DFT results

| crystal | symmetry | system | method | result |
|---|---|---|---|---|
| ordered Li$_{0.5}$Na$_{0.5}$BiTe$_{2}$ | Imma | Imma-type order, 46% pairs of dissimilar atoms | GW (G₀W₀@r²SCAN) | calculated band gap 1.8 eV |
| Ni$_{5}$Cd | Cmmm | - | SevenNet-0 (machine-learned potential) | lowest q = 0 optical phonon frequency ν$_{opt}$ (minus sign if imaginary) 88.24 cm^-1 |
| Eu$_{2}$H$_{3}$Cl | P$\bar{3}$m1 | - | SevenNet-l3i5 (machine-learned potential) | E$_{form}$ -1.0 eV atom⁻¹ |
| Al$_{2}$Pd | Fm$\bar{3}$m | -1.5% equibiaxial strain in (110), other strain components zero | SevenNet-l3i5 (machine-learned potential) | energy difference ΔE with respect to the unstrained lattice 6.103 meV/atom; average in-plane normal stress (+ tensile, − compressive) -3.901 GPa |
| Ni$_{5}$PdFe$_{2}$ | Pbam | (001) biaxial strain, ε = -0.5% | N12 | density of electronic states g(E) within roughly 0.4 eV on either side of the Fermi level 0.987 states/eV per atom; spin polarisation near the Fermi level -67.16 %; maximum local spin moment 2.805 Bohr magnetons |
| C$_{6}$H$_{6}$IP | P2$_{1}$/m | ε_[010] = -2.4%, uniaxial | rVV10 | V/N 13 Å^3/atom |
| CH$_{4}$N$_{2}$Se | P2$_{1}$/c | - | r²SCAN+D3(BJ) | V/N 13 Å^3/atom |
| Co4PtNi4 | I4/mmm | - | GAM | magnetic moment 1.1 μB/atom |